First-principles data

| Formula | Space group | Theory | Result |
|---|---|---|---|
| IBr | Cmcm, orthorhombic | r²SCAN+D4 | binding energy of chains 71 meV/Å |
| C₄H₃ON | P-1, triclinic | r²SCAN+rVV10 | binding energy of chains 123 meV/Å |
| Bi2IBr | C2/m | r²SCAN+D4 | binding energy of chains 206 meV/Å; binding energy of chains without the dispersion term 78 meV/Å |
| NiTl₂Se₂ | Pbam, orthorhombic | r²SCAN+rVV10 | binding energy of chains 549 meV/Å |